SiC (P6₃mc), B_i at a pure-edge threading dislocation with b = 1/3⟨11-20⟩, 4H polytype, b = 1/3⟨11-20⟩, line direction [0001], slip plane (11̄00), lowest-energy core found, defect spacing 10.1 Å along the line by r²SCAN (remark: this method missed its lab check in Si; may not be converged with the cell's size; a better reconstructed core would probably bind less) -> binding energy to the dislocation (positive if they attract, Fermi level 0.69 eV above the valence band) 8.09 eV, binding energy to the dislocation (positive if they attract, Fermi level 1.38 eV above the valence band) 9.01 eV